Computed values

Cu1 Ir6 Ru1 [P4/mmm] by r2SCAN → Cu NQCC (absolute value) 9.31 MHz, position of the highest-frequency peak in the copper NQR spectrum 4.66 MHz